{"compound": "Pb2SnO4", "space_group": "P42/mbc", "system": "at 4 GPa", "method": "AM05", "calculated min. direct gap [eV]": 2.077}
{"compound": "Sb2Se2Te", "space_group": "R-3m", "method": "hybrid DFT (HSE06)", "calculated min. direct gap [eV]": 0.401}
{"compound": "Ga2AlAs3", "space_group": "Imm2", "system": "+1% uniaxial strain along [010]", "method": "B3LYP", "calculated min. direct gap [eV]": 1.947}
{"compound": "SnSi3O8", "space_group": "Pmmm", "system": "under biaxial strain of +2% in the (001) plane, other dimensions fixed", "method": "PBEsol+D3", "calculated min. direct gap [eV]": 2.319}